| Formula | System | Theory | Remark | Result |
|---|---|---|---|---|
| hydrogen-covered silicon (001) 2×1 surface | reaction SnCl4(g) + H* → SnCl3* + HCl(g) (exchange with a surface group; the two bonds swap partners) at a surface Ge atom next to Si, 2.36 nm² cell | RPBE//r²SCAN+rVV10 | not checked against measurements | pre-reaction adsorption energy, negative when bound 0.40 eV; reaction energy with both reactants and products at infinite separation 0.00 eV; product-complex energy relative to the separated reactants (products adsorbed, not yet desorbed) 0.10 eV; energy required to desorb the gaseous product -0.10 eV |
| pristine (0001) facet of α-phase Al2O3 | surface Al atom (bonded to 3 O, and to C of the adsorbate; 0.3 Å above the adsorbate-free surface's top heavy atom) beside reacted CF2 (split into CF (on Al and O) and F (on Al)), coverage 0.73 per nm² | HSE06 ΔSCF on r²SCAN+rVV10 geometries | its lab check passed, but had no case like this; its calibration, in a metal, may not carry over; other products may be lower | Al 2p3/2 core-electron binding energy (CEBE) from the adsorbate-free substrate's vacuum level on a scale anchored to one measured line 78.92 eV |
| amorphous HfO2 with 6.7 OH per 100 Å² of surface | reaction O-H* + Hf(MeCp)2Me(OMe) → O-Hf(MeCp)2Me* + MeOH (Hf(MeCp)2Me(OMe) = methoxo(methyl)bis(methylcyclopentadienyl)hafnium) at a full inhibitor layer of (dimethylamino)trimethylsilane (bound by SiMe3(NMe2) + H* → SiC3H9* + C2H7N; 2.5 per nm²), 1.19 nm² cell, gas at 10 Pa | transition-state theory on rev-vdW-DF2//r²SCAN+rVV10 | not checked against measurements; a surface atom is drawn up, over an unknown barrier; an unconfirmed saddle; one patch of a glass that a learned potential made; with estimated vibrations | Arrhenius activation energy of the reaction from the adsorbed state at 250 °C 2.29 eV; lg(k/s⁻¹) for the reaction starting from the adsorbed state, 250 °C -11.2; log10(k_rev/s⁻¹) at 250 °C 10.2; log10 of the reactive uptake coefficient at 250 °C -24.6 |
| gas-phase reaction AlFI2 → AlFI + I | - | a collision-limit estimate on PBE0-D3(BJ) with Lindemann falloff | not checked against measurements | log10 of the upper limit to the rate constant in s⁻¹ at 300 °C in 100 Pa of N2 -16.0 |
| amorphous indium-zinc oxide (2:1 In:Zn) | In atom (bonded to 4 O and 1 H; to 5 O without the defect; 1.82 Å from the defect) at interstitial H (charge -1; as H on metal; nearest metals Zn at 1.7 Å, In at 1.8 Å, Zn at 3.0 Å, In at 3.2 Å and In at 3.3 Å) | r2SCAN meta-GGA | such values missed their lab check, which had only other elements; a learned potential made the glass; usually not the lowest form at this charge | C_Q(¹¹⁵In) 177 MHz; electric-field-gradient (EFG) asymmetry η 0.75 |
| gas-phase SiCl2BrI fragmenting into SiCl2Br and atomic iodine | - | B2GP-PLYP-D3(BJ)//ωB97X-D3(BJ) | not checked against measurements | bond dissociation energy (BDE) at 0 K 3.03 eV |
| the aqueous conversion of [AlCl2(OH)(H2O)3] (octahedral, singlet) to [AlCl2(OH)(H2O)2] (trigonal bipyramidal, singlet) | balanced by liquid water | ωB97M-V/SMD//B3LYP-D4 with 12 explicit outer waters and a learned potential's vibrations | not checked against measurements; unsure by about 10 kJ/mol | standard ΔG at 25 °C 0.0 kJ/mol |
| polar orthorhombic (Pca21) Hf0.5Zr0.5O2 with Ga on 6.25% of the cation sites and compensating vacancies on 1.56% of the O sites | (001) film at -2% biaxial strain, one quasi-random Hf15Zr15Ga2O63 cell | r²SCAN+rVV10 | - | average Bader charge per Ga atom 2.02 e; average Bader charge per Hf atom 2.72 e; average Bader charge per Zr atom 2.68 e; average Bader charge per O atom -1.35 e |